DFT results

[PBE0-D3(BJ)/SMD//B3LYP-D4] aqueous cleavage of the Si-N bond of Si(SiH3)2(NH2)-NHSiH3 (a cluster model of silicon-rich nitride) by HF with H3O⁺, 3 more waters included explicitly, 1 mol dm⁻³ etchant with its components already associated, proceeds associatively (remark: this method missed its lab check): Gibbs energy of the reactant complex relative to the separated reactants (25 °C) = -25.7 kJ/mol, Gibbs energy of the first transition state relative to the separated reactants (Si-F forms and 2 H transfers, 25 °C) = -6.9 kJ/mol, Gibbs energy of the first intermediate relative to the separated reactants (adduct, 25 °C) = -39.8 kJ/mol, Gibbs energy of the second transition state relative to the separated reactants (H transfer, 25 °C) = -39.1 kJ/mol, Gibbs energy of the second intermediate relative to the separated reactants (adduct, 25 °C) = -50.1 kJ/mol, Gibbs energy of the product complex relative to the separated reactants (25 °C) = -87.0 kJ/mol
[r2SCAN ΔSCF on r2SCAN+rVV10 geometries] α-cristobalite SiO2(101) with 4.9 Q³ silanols/nm², F atom (in C5HCuF6O2; bonded to C; one of 6 alike) of the adsorbed product of the step O-H* + Cu(hfac)2 → O-Cu(hfac)* + Hhfac, θ = 0.61 nm⁻² (remark: its lab check passed, but had no case like this; the product may have lower forms): core-level F 1s binding energy (from the vacuum level of the adsorbate-free surface, calibrated to one measured line) = 694.22 eV